Computed values

crystal & system & method & highest occupied level relative to vacuum on the atom side [eV] & ε$_{LUMO}$ relative to E$_{vac}$ on the atom's side [eV] \\
\hline
single Ni atom on freestanding pristine monolayer 1H-WSe$_{2}$ & where it lands, in a periodic sheet of 81 atoms & HSE06+rVV10 on r2SCAN+rVV10 geometries & -5.48 & -3.42 \\